- ZnCu2SiSeS3 (space group Pc): HSE06 theoretical least direct gap 2.75 eV, theoretical band gap with spin-orbit coupling 2.74 eV
- ordered Hf0.5Zr1.5N (space group P-3m1): r²SCAN formation energy -1.35 eV per atom
- luzonite Ga0.75Al0.25As: HSE06 theoretical band gap 1.66 eV [measured: Ga0.75Al0.25As (alloy, F-43m): band gap = 1.81 eV (film, 300 K, direct, reflectivity)]
- ordered CuInSe0.5S1.5 (space group C2): an optimally tuned hybrid (PBE-based) tuned share of exact exchange at short range 25.2 %, spread of the Wannier function that it's tuned on 4.49 Å²
- barium gold sulfide BaAu2S2 (space group I4_1/amd), (105) facet: r2SCAN+rVV10 surface energy 0.64 J/m²
- Sr-Pd-In compound Sr2Pd3In (space group R-3m): r²SCAN bulk modulus 75 GPa
- zirconium tantalum carbide Zr7TaC8 (space group Fm-3m): r²SCAN volume 12.8 Å³ per atom
- Y-Rh-In compound Y2Rh2In (space group Immm), (011) facet: r²SCAN work function 3.25 eV
- Cr3B4 (space group Immm): PBEsol shear modulus 223 GPa, Young's modulus 543 GPa
- silver mercury bromide AgHgBr3 (space group Cmc2_1), (021) facet: r2SCAN+D4 surface energy 0.19 J/m²
- Cu16In7Al8BSe16S16 (space group P1): r2SCANh net magnetic moment 0.00 μB per atom
- bismuth titanium niobium oxide BiTiNbO6 (space group P1): r2SCAN+rVV10 density 6.19 g/cm³, energy above competing phases 16 meV/atom, cohesive energy 6.16 eV/atom
- iron aluminum germanide Fe4AlGe (space group P3m1), (0001) facet, slab: large: RPBE adsorption energy of O by RPBE -0.76 eV
- Cu3MnSi8P12 (space group P1): r²SCAN shear modulus 49 GPa, Young's modulus 126 GPa
- Sr-La-Mg compound Sr3LaMg4 (space group P4/mmm): r²SCAN formation energy -0.06 eV per atom
- MnAl2 (space group Immm), no spin: r²SCAN shear modulus 93.6 GPa, Young's modulus 234 GPa